CaF2-type CoSi<sub>2</sub>, Si(2p3/2) photoemission peak
functional: HSE06
electron binding energy with the Fermi level taken as zero: 99.23 eV